Within PET-OMat, by classical dynamics, ZnNi3Fe2O8 (Cm) (temperature: 800) is found to have a linear thermal expansivity α averaged over 300–800 K in MD with a foundation potential of 11.7 ppm/K.